orthorhombic Ag₅Al(010) slab [Cmmm, #65], film thickness 12.1 Å / DFT-LDA / surface energy per unit area: 1.30 J/m2
rhombohedral CoFe₃Mn₃(11-20) slab [R3m, #160], film thickness 4.9 Å / MEAM (force field) (remark: not the ground state) / surface energy per unit area: 1.91 J/m2
RhPt2Bi4 [C2/m], (001) surface, 6.1 Å film / HSE06 hybrid DFT (remark: doubtful: it includes the strain energy of another functional's geometry) / surface energy per unit area: 0.91 J/m2
tetragonal AlTa₂(001) slab [I4₁/amd, #141], film thickness 6.5 Å / MACE-MPA-0 (machine-learned potential) / surface energy per unit area: 1.69 J/m2
La5NS4 [R-3m], (11-20) surface, 6.0 Å film / DFT (PBEsol) / surface energy per unit area: 1.14 J/m2
tetragonal Al₂CaSe₄(100) slab [I422, #97], film thickness 7.4 Å / SCAN (remark: doubtful: it includes the strain energy of another functional's geometry) / surface energy per unit area: 0.18 J/m2
Ta5Mo4 [I4/mmm], (100) surface, 14.5 Å film / r2SCAN meta-GGA / surface energy per unit area: 3.60 J/m2
MgZn2SSe2 [P3m1], (11-20) surface, 4.0 Å film / PET-MAD-S 1.6 (machine-learned potential) / surface energy per unit area: 0.38 J/m2
trigonal BaO₆PtRu(11-20) slab [P312, #149], film thickness 10.5 Å / DFT (PBEsol) / surface energy per unit area: 0.88 J/m2
orthorhombic Br₂CuLi₄N(100) slab [Immm, #71], film thickness 3.6 Å / PET-OMAD-S (machine-learned potential) / surface energy per unit area: 0.66 J/m2
orthorhombic GaO(010) slab [Immm, #71], film thickness 6.0 Å / SevenNet-l3i5 (machine-learned potential) / surface energy per unit area: 0.32 J/m2
trigonal CF₂Y₂(11-20) slab [P-3m1, #164], film thickness 7.3 Å / DFT (PBEsol) / surface energy per unit area: 1.49 J/m2